Simulation summary

Sn2GeSi (space group P-4m2), +2% uniaxial strain along [001]
functional: DFT (r2SCAN)
energy relative to the unstrained structure: 2.465 meV/atom
σ (uniaxial, tension positive): 1.516 GPa

trigonal Nb₄Ru₂CN (space group P3̄m1)
functional: DFT-PBEsol
remark: without LO-TO splitting
highest Γ-point phonon frequency: 649 cm^-1